Computed values

1. α-alumina [R-3c], Zn–vacancy defect pair (Zn(Al)–Vac(Al)), charge -1, spin 3/2, about C1 symmetry, nucleus: O with 3 Al at 1.87 to 1.93 Å, 3.26 Å from the atom with the most spin: DFT-HSE06 (remark: the ground state is unsure) site-projected net spin of p character (PAW sphere) 0.640 electrons
2. wurtzite aluminum nitride, Li–Mg defect pair (Li(Al)–Mg(Al)), charge -1, spin 1, about Cs symmetry, nucleus: N with 3 Al at 1.90 to 1.91 Å and 1 Li at 2.23 Å, 3.48 Å from the atom with the most spin: DFT-HSE06 site-projected net spin of p character (PAW sphere) 0.496 electrons